DFT results

* MgCaSe2 (space group R-3m): DD-RSH-CAM calculated min. direct gap 3.911 eV
* wurtzite beryllia (space group P63mc), under biaxial strain of +2% in the (10-10) plane, other dimensions fixed: r²SCAN strain energy per atom 9.334 meV per atom, mean in-plane stress σ∥ (positive = tensile) 10.47 GPa
* BiSbSeTe2 (space group P2/m), +1.5% [010] uniaxial strain: BEEF-vdW V/N 34.4 A^3/atom
* La4N2O3 (space group C2/m): r²SCAN (remark: without LO-TO splitting) ω_max(Γ) 577 cm⁻¹
* ordered Sr1.5Ca0.5Rh3Zn (space group R3m): PBEsol average DOS within approximately ±0.4 eV of the Fermi level 0.888 states/eV per atom, polycrystalline shear modulus in the Voigt-Reuss-Hill approximation 38.06 GPa, Young's modulus E in the Hill approximation 102.1 GPa, highest Γ-point phonon frequency of the simulation cell 233.8 cm⁻¹, Sr2Rh3Zn–Ca2Rh3Zn mixing energy (R-3m endmembers as reference) 4.515 meV per atom, polycrystalline Poisson's ratio ν (Hill average) 0.342
* tungsten digermanide (WGe2) (space group I4/mmm), -1% [110] uniaxial strain: PBEsol (remark: without LO-TO splitting) ω_max(Γ) 269 cm⁻¹
* Pd2HfMg (space group Fm-3m), under biaxial strain of +3% in the (111) plane, other dimensions fixed: r²SCAN (remark: without LO-TO splitting) ω_max(Γ) 251 cm⁻¹
* ordered HgSn0.5Si0.5As2 (space group I-4), (001) plane strained biaxially by -1%: PET-MAD-S 1.6 (machine-learned potential) strain energy per atom 1.178 meV per atom, mean in-plane stress σ∥ (positive = tensile) -0.749 GPa
* CdZn4SeTe4 (space group Imm2): DD-r2SCANH+SOC calculated min. direct gap 1.992 eV
* ZnPd2Ni (space group Fm-3m), using the NiAu2Zn cell parameters: HSE06 calculated energy gap 0.00 eV
* CdAg2GeS2TeSe (space group P1): HSE06 E_form -0.38 eV per atom
* VW (space group Pm-3m): r²SCAN mass per unit volume 13.52 g/cc, nearest-neighbor distance averaged over all atoms 2.656 Å, a-axis lattice constant 3.066 Å, mean W-site bond distance (CN = 8) 2.656 Å